| crystal | symmetry | system | functional | result | experimental value |
|---|---|---|---|---|---|
| Hg3Mo3Te2Se4 | No. 150 | spin-unpolarized | r²SCAN+rVV10 | D_calc 8.46 g/cm3; atomization energy per atom 3.43 eV per atom | - |
| Pd3AuTl2Se | I4/mmm | - | r²SCAN+rVV10 | D_calc 12.17 g/cm3; atomization energy per atom 3.79 eV per atom; D(EF) 0.241 per eV per atom | - |
| Ni2Be2Al | No. 139 | - | r2SCAN meta-GGA | D_calc 5.18 g/cm3; decomposition energy (negative if stable) 267 meV/atom; atomization energy per atom 4.31 eV per atom; D(EF) 0.27 per eV per atom | - |
| K3Pd2AuH7 | No. 10 | - | r²SCAN+rVV10 | D_calc 4.91 g/cm3; decomposition energy (negative if stable) 32 meV/atom; atomization energy per atom 2.72 eV per atom; D(EF) 0.06 per eV per atom | - |
| CsThS2 | R-3m | - | DFT (PBEsol) | D_calc 6.11 g/cm3; D(EF) 0.71 per eV per atom | - |
| KNa2Ni2N2 | No. 65 | - | r²SCAN+rVV10 | D_calc 3.17 g/cm3; atomization energy per atom 3.39 eV per atom | - |
| fluorite-type ScH2 | Fm-3m | - | r2SCAN meta-GGA | D_calc 2.89 g/cm3; decomposition energy (negative if stable) -33 meV/atom; atomization energy per atom 3.65 eV per atom; D(EF) 0.22 per eV per atom | density = 2.851 g/cm³ (CaF2 type, 298 K) |
| Cs4Sn2Te7 | No. 15 | - | r²SCAN+rVV10 | D_calc 4.66 g/cm3; decomposition energy (negative if stable) 6 meV/atom; atomization energy per atom 2.94 eV per atom | Cs4Sn2Te7 (monoclinic): density = 4.64 g/cm³ (calculated from lattice parameters, X-ray) |
| GaSi3P4 | No. 212 | - | r²SCAN+rVV10 | D_calc 2.73 g/cm3; atomization energy per atom 4.11 eV per atom | - |
| BiSb2TeBr | No. 160 | - | rev-vdW-DF2 | D_calc 6.43 g/cm3; decomposition energy (negative if stable) 36 meV/atom | - |
| PbC4O4 | C2/m | - | r²SCAN+rVV10 | D_calc 4.56 g/cm3; decomposition energy (negative if stable) 356 meV/atom; atomization energy per atom 5.76 eV per atom | - |
| RbBa3Ge4 | No. 25 | - | r2SCAN meta-GGA | D_calc 4.87 g/cm3; decomposition energy (negative if stable) 45 meV/atom; atomization energy per atom 3.36 eV per atom; D(EF) 0.42 per eV per atom | - |
| NaAlP2S6 | No. 43 | - | r2SCAN meta-GGA | D_calc 2.14 g/cm3; decomposition energy (negative if stable) -35 meV/atom; atomization energy per atom 3.69 eV per atom | - |
| MgInSb | No. 216 | - | r2SCAN meta-GGA | D_calc 5.17 g/cm3; atomization energy per atom 2.37 eV per atom | - |
| NbH | Cccm | - | r2SCAN meta-GGA | D_calc 7.51 g/cm3; decomposition energy (negative if stable) -17 meV/atom; atomization energy per atom 4.66 eV per atom; D(EF) 0.25 per eV per atom | NbH (phase not stated): density = 7.6 g/cm³ |
| ReBe4Si | No. 216 | - | r2SCAN meta-GGA | D_calc 7.47 g/cm3; atomization energy per atom 4.75 eV per atom; D(EF) 0.36 per eV per atom | - |